DFT results

## PdTe2 (palladium ditelluride) (Pnma)
r²SCAN+rVV10 results
calculated Eg (with SOC): 0.00 eV
experimental value: PdTe2 (C6, P-3m1): band gap 0 eV (a metal, no gap)

## S8V4Zn (F-43m)
r2SCAN meta-GGA results
elastic tensor component C11: 125 GPa
elastic tensor component C12: 52.6 GPa
elastic tensor component C44: 54.6 GPa